| Crystal | Symmetry | Case | Functional | Remark | Result |
|---|---|---|---|---|---|
| monoclinic GeSi₁₇C₁₈(010) surface | #6 | - | band alignment (HSE06, as a correction to r2SCAN+rVV10) | - | band-edge margin for hydrogen production at pH 7 with the HSE06 hybrid functional 0.85 eV; depth of the valence band edge below the water oxidation level at pH 7 with the HSE06 hybrid functional 1.03 eV; lesser of the H₂ and O₂ evolution margins in neutral water at the lowest-energy facet with the HSE06 hybrid functional 0.85 eV |
| triclinic Lu₁₁CuTa₄O₂₈ | #1 | - | r2SCANh | - | V/N 12.5 Å³ per atom |
| rhombohedral Tl₂Mg₂S₃ | #166 | - | r²SCAN | - | hydrogenic donor ionization energy ED 37.1 meV; donor Bohr radius 12.0 angstrom; effective static dielectric constant seen by a point charge 16.0 |
| hexagonal Zn₂Mn₃O₈ | #186 | - | HSE | the magnetic order is undecided | total magnetic moment per atom 0.69 μ_B/atom |
| cubic Cs₁₆Ag₇Bi₈GaCl₄₈ | #225 | - | HSEsol | - | calculated energy gap 2.21 eV |
| tetragonal Ti₃Si | #86 | - | r²SCAN | - | incompressibility 133 GPa |
| orthorhombic PdAl₃(131) surface | #63 | - | GGA-PBEsol | - | workfunction 4.33 eV |
| monoclinic Al₂O₃ | #6 | - | r²SCAN | - | total magnetic moment per atom 0.00 μ_B/atom |
| YMnB2 | Pnma | - | r²SCAN | - | ΔEf -0.47 eV per atom |
| orthorhombic ScGe₂VSe₆ | #22 | - | r2SCAN+rVV10 | - | V/N 23.9 Å³ per atom |
| orthorhombic AcAsSe | #62 | - | r²SCAN | - | calculated energy gap 0.67 eV |
| trigonal LiMgInF₆ | #150 | - | a learned potential, on slabs that it relaxed and DFT didn't | - | area-weighted surface energy of the Wulff shape (MLIP-relaxed slabs, no DFT relaxation) 0.81 J/m^2; fractional contribution of the dominant facet family to the Wulff surface area, using MLFF-relaxed rather than DFT-relaxed slabs 50 %; Wulff shape flatness (MLIP-relaxed slabs, no DFT relaxation) 1.04; elongation of the Wulff polyhedron based on surface slabs relaxed by a machine-learned force field instead of DFT 1; ECS sphericity from MLFF-relaxed slabs without DFT relaxation 0.93 |
| sinhalite (MgAlBO₄) | - | (121) surface plane | r²SCAN | - | surface energy per unit area 1.65 J/m^2 |
| cubic NiCuAl₂ | #225 | - | r²SCAN | - | incompressibility 159 GPa |
| trigonal RbK₂Y₃Pt₁₂ | #164 | - | r²SCAN | - | ΔEf -0.77 eV per atom |
| rhombohedral Tl₂Sn₂Te₃ | #166 | - | r2SCAN+rVV10 | - | density ρ 7.41 g cm⁻³; cohesive energy (E_coh) 3.03 eV per atom |
| hexagonal KLi₆Ti₈B₂₄ | #191 | - | r²SCAN | - | V/N 10.1 Å³ per atom |
| MgZnNF | I41md | - | HSE | - | total magnetic moment per atom 0.00 μ_B/atom |
| rhombohedral Hf₃Si₂N₆(0001) surface | #166 | - | r²SCAN | on (0001), O nearest to Si, H to N, at a higher saddle than the lowest, with the bond at 1.10 Å | DFT-r2SCAN transition-state energy for bond cleavage in H₂O -0.11 eV |
| InGa3Se5 | P1 | - | r2SCAN+rVV10 | - | ΔEf -0.65 eV per atom |
| hexagonal Al₄SiC₄(202̄1) surface | #186 | - | r2SCAN+rVV10 | may be polar | surface energy per unit area 2.26 J/m^2 |
| trigonal RaAg₂SnS₄ | #152 | - | r²SCAN | another defect is cheaper | E_form of the lowest-energy stoichiometric antisite pair 2.47 eV |
| monoclinic ZnAl₂TiN₄ | #7 | - | HSE | - | calculated energy gap 4.31 eV |
| CsPa3O8 | Cmcm | (010) surface | r2SCAN+rVV10 | - | surface energy per unit area 0.23 J/m^2 |